DFT results

GaInCu₂S₄ in I-4, Va_S, in the growth that favours it most / r2SCAN with HSE06 band edges / formation energy at the VBM for charge state 0: 1.35 eV / formation energy at the VBM for charge state -1: 3.09 eV / formation energy at the VBM for charge state -2: 4.85 eV